Simulation summary

GFN1-xTB (tight binding) run on Ga3Al3As5Sb (space group P3m1), +1.5% biaxial strain in the (10-10) plane finished: strain energy = 3.340 meV/atom, avg. in-plane stress (+ = tension) = 1.527 GPa
rigid-ion Morse (force field) run on cubic Ba2ZrTiO6 (space group #225), +1.5% biaxial strain in the (001) plane, other dimensions held finished: strain energy = 6.996 meV/atom, avg. in-plane stress (+ = tension) = 5.211 GPa
optB88-vdW run on HfZrSn2Se8, sheet, +2.4% uniaxial strain along a shortest lattice vector finished: strain energy = 3.969 meV/atom, in-plane uniaxial stress (+ tensile, − compressive) = 1.145 N/m
CHGNet 0.3.0 (machine-learned potential) run on orthorhombic HfTaTi2O8 (space group #47), +1% biaxial strain in the (001) plane, other dimensions held finished: strain energy = 3.726 meV/atom, avg. in-plane stress (+ = tension) = 5.005 GPa
SevenNet-0 (machine-learned potential) run on CoCuAl2 (space group P4/mmm), +0.75% uniaxial strain along [100] finished: strain energy = 0.158 meV/atom, applied uniaxial stress (σ > 0 for tension) = 0.530 GPa
SevenNet-0 (machine-learned potential) run on monoclinic Fe2Co3PtNi6 (space group #6), +2% biaxial strain in the (010) plane, other dimensions held finished: strain energy = 11.78 meV/atom, avg. in-plane stress (+ = tension) = 7.934 GPa
PET-OMAD-S+D3(BJ) (machine-learned potential) run on orthorhombic In4PAs3 (space group #35), +3.6% biaxial strain in the (100) plane finished: strain energy = 23.30 meV/atom, avg. in-plane stress (+ = tension) = 3.775 GPa
PBE run on HfZrSe4, sheet, +0.8% biaxial strain in its plane finished: strain energy = 1.130 meV/atom, average in-plane stress (tensile positive) = 0.620 N/m
GFN1-xTB (tight binding) run on orthorhombic SnGe4Si (space group #44), +1% biaxial strain in the (001) plane finished: strain energy = 1.468 meV/atom, avg. in-plane stress (+ = tension) = 0.921 GPa
SevenNet-0 (machine-learned potential) run on rhombohedral In3Ga2P4As (space group #160), +1.5% uniaxial strain along [0001], other dimensions held finished: strain energy = 1.664 meV/atom, applied uniaxial stress (σ > 0 for tension) = 1.429 GPa
PET-MAD-S 1.6 (machine-learned potential) run on cubic HfPtSi (space group #216), -1% biaxial strain in the (110) plane finished: strain energy = 3.169 meV/atom, avg. in-plane stress (+ = tension) = -2.840 GPa
r2SCAN run on monoclinic Al4SbPAs2 (space group #6), +1.5% uniaxial strain along [001] finished: strain energy = 1.878 meV/atom, applied uniaxial stress (σ > 0 for tension) = 1.685 GPa
MACE-MPA-0 (machine-learned potential) run on fcc cobalt, +0.75% uniaxial strain along [111] finished: strain energy = 0.665 meV/atom, applied uniaxial stress (σ > 0 for tension) = 2.590 GPa
SevenNet-l3i5 (machine-learned potential) run on trigonal WSiC2 (space group #156), +4.5% shear strain between [11-20] and [1-100] finished: strain energy = 5.182 meV/atom, τ = 3.188 GPa
r2SCAN run on trigonal CsRbZrF6 (space group #164), -1.5% uniaxial strain along [1-100] finished: strain energy = 0.558 meV/atom, applied uniaxial stress (σ > 0 for tension) = -0.497 GPa
LDA run on monoclinic In4Ga2P3Sb3 (space group #8), -0.8% biaxial strain in the (001) plane finished: strain energy = 1.072 meV/atom, avg. in-plane stress (+ = tension) = -0.800 GPa
GFN1-xTB (tight binding) run on 2H-gallium phosphide, -2.4% uniaxial strain along [0001], other dimensions held finished: strain energy = 6.192 meV/atom, applied uniaxial stress (σ > 0 for tension) = -3.733 GPa
PET-OMAD-S (machine-learned potential) run on monoclinic Hf2ZrTiSi4 (space group #6), +0.75% biaxial strain in the (100) plane finished: strain energy = 1.746 meV/atom, avg. in-plane stress (+ = tension) = 2.239 GPa
PBEsol run on monoclinic HfZrTi2O8 (space group #6), +2% uniaxial strain along [001] finished: strain energy = 0.926 meV/atom, applied uniaxial stress (σ > 0 for tension) = 0.853 GPa
PET-OMAD-S+D3(BJ) (machine-learned potential) run on Bi2Sb2Se3STe2 (space group Pm), +1.5% shear strain between [100] and [010] finished: strain energy = 0.481 meV/atom, τ = 0.398 GPa
CHGNet 0.3.0 (machine-learned potential) run on cubic MnRh2O4 (space group #227), +1.2% biaxial strain in the (001) plane finished: strain energy = 0.414 meV/atom, avg. in-plane stress (+ = tension) = 0.599 GPa
GFN1-xTB (tight binding) run on tetragonal SnSi7Ge8 (space group #115), +3% shear strain between [001] and [100] finished: strain energy = 2.813 meV/atom, τ = 1.273 GPa
SevenNet-0 (machine-learned potential) run on siderite (iron carbonate), +2% biaxial strain in the (11-20) plane finished: strain energy = 3.451 meV/atom, avg. in-plane stress (+ = tension) = 2.669 GPa
PET-OMAD-S (machine-learned potential) run on MoO3 (molybdenum trioxide), 2D form, -1.5% biaxial strain in its plane finished: strain energy = 4.080 meV/atom, average in-plane stress (tensile positive) = -2.582 N/m
LDA run on tetragonal Au2PdIn (space group #123), -1% biaxial strain in the (001) plane (remark: doubtful) finished: strain energy = 1.438 meV/atom
rev-vdW-DF2 run on rhombohedral MgZnO2 (space group #166), -1.5% biaxial strain in the (0001) plane finished: strain energy = 4.529 meV/atom, avg. in-plane stress (+ = tension) = -5.390 GPa
MEAM (force field) run on orthorhombic MnFeNi2 (space group #47), +1.5% biaxial strain in the (010) plane, other dimensions held finished: strain energy = 5.719 meV/atom, avg. in-plane stress (+ = tension) = 5.081 GPa
PET-OMat-S (machine-learned potential) run on orthorhombic LiMnPO4 (lithium manganese phosphate) (space group #62), +2.4% biaxial strain in the (001) plane, other dimensions held finished: strain energy = 7.714 meV/atom, avg. in-plane stress (+ = tension) = 4.359 GPa
MACE-MPA-0 (machine-learned potential) run on rhombohedral Sn3PO4F3 (space group #146), +0.8% uniaxial strain along [1-100] finished: strain energy = 0.078 meV/atom, applied uniaxial stress (σ > 0 for tension) = 0.163 GPa
Stillinger-Weber (force field) run on rhombohedral Hg5Se2Te3 (space group #160), +3% biaxial strain in the (001) plane finished: strain energy = 12.62 meV/atom, avg. in-plane stress (+ = tension) = 2.105 GPa
SevenNet-l3i5+D3(BJ) (machine-learned potential) run on InGaPSb (space group Pmm2), +2.4% biaxial strain in the (100) plane, other dimensions held finished: strain energy = 11.30 meV/atom, avg. in-plane stress (+ = tension) = 2.637 GPa
GFN1-xTB (tight binding) run on rhombohedral In5GaAlN7 (space group #160), +1.2% biaxial strain in the (0001) plane finished: strain energy = 2.025 meV/atom, avg. in-plane stress (+ = tension) = 1.665 GPa